{"compound": "trirutile Ta2VO6", "method": "mTASK", "remark": "not the ground state", "maximum local spin moment [Bohr magnetons]": 2.664}
{"compound": "BaRuO4F", "space_group": "C2/m", "method": "WC", "maximum local spin moment [Bohr magnetons]": 0.483}
{"compound": "BaOsF6", "space_group": "R-3", "method": "r2SCAN+D3(BJ)-ATM", "maximum local spin moment [Bohr magnetons]": 1.211}
{"compound": "(010)-oriented Rb2P2MnS6 surface", "space_group": "P21/c", "system": "slab thickness = 18.3 Å", "method": "LDA", "maximum local spin moment [Bohr magnetons]": 4.674}
{"compound": "(101)-oriented K2MnCl4Br2 surface", "space_group": "I4/mmm", "system": "slab thickness = 5.7 Å", "method": "r2SCAN+rVV10", "maximum local spin moment [Bohr magnetons]": 3.072}
{"compound": "(100)-oriented KFeAgF6 surface", "space_group": "C2", "system": "slab thickness = 5.9 Å", "method": "r2SCAN", "maximum local spin moment [Bohr magnetons]": 3.967}
{"compound": "AuCoF6", "space_group": "P-1", "method": "PBEsol", "maximum local spin moment [Bohr magnetons]": 3.113}
{"compound": "K2FeNiCl6", "space_group": "C2", "method": "HSE06", "maximum local spin moment [Bohr magnetons]": 3.508}
{"compound": "GaSe", "space_group": "P-6m2", "system": "Ir substituting for Se (site 2 of 2), 25% Ir", "method": "HSE06+D3(BJ)", "remark": "doubtful", "maximum local spin moment [Bohr magnetons]": 0.829}
{"compound": "(100)-oriented V2MoO6 surface", "space_group": "P42/mnm", "system": "slab thickness = 7.0 Å", "method": "HSE06", "remark": "doubtful", "maximum local spin moment [Bohr magnetons]": 1.739}
{"compound": "BaSr2CrF8", "space_group": "P-1", "method": "LDA+U", "maximum local spin moment [Bohr magnetons]": 3.781}
{"compound": "PH4I", "space_group": "P4/nmm", "system": "Mo_P defect, sublattice concentration 1/8", "method": "rVV10", "remark": "doubtful: the result may have an error that comes from the set-up or the analysis", "maximum local spin moment [Bohr magnetons]": 0.486}